[PET-OMat-S (machine-learned potential)] LaNiGe2Sn (I4mm, #107), at the lattice parameters of LaPtGe2Sn (remark: without LO-TO splitting): highest zone-center phonon = 192 cm-1